rhombohedral ordered Cd₀.₅Zn₀.₅O (R3m, #160), -1% biaxial strain in the (11-20) plane by PBE+D4 (remark: without LO-TO splitting) → highest zone-center phonon 538 cm-1